Computed values

A surface As atom (bonded to 3 Ga, and to Ti of the adsorbate; 0.4 Å below the adsorbate-free surface's top heavy atom) beside intact adsorbed TiCl4 on bare GaAs(110) (coverage 0.74 per nm²) was studied in r2SCAN+rVV10, where its shortest As–Ga bond length equals 2.46 Å, its longest As–Ga bond length equals 2.53 Å and its bond length between surface As and adsorbate Ti equals 2.40 Å.